1. MgBeSn2P2As2 (P1): HSE06 hybrid DFT highest zone-centre vibration of the computed cell 531.9 cm⁻¹, energy of mixing from BeSnPAs and MgSnPAs in the Cc structure 26.38 meV/atom
2. LaY3O6 (Cm): DFT (PBEsol) highest zone-centre vibration of the computed cell 581.4 cm⁻¹, energy of mixing from La2O3 and Y2O3 in the P-3m1 structure 16.60 meV/atom
3. ordered PbSnSeS0.5Te0.5 (Cm): MACE-MPA-0 (machine-learned potential) highest zone-centre vibration of the computed cell 161.7 cm⁻¹, energy of mixing from Pb2Sn2S3Te and Pb2Sn2Se3Te in the Cm structure 0.906 meV/atom
4. Cu2Se (Pn-3m): MACE-MPA-0+D3(BJ) (machine-learned potential) highest zone-centre vibration of the computed cell 360.2 cm⁻¹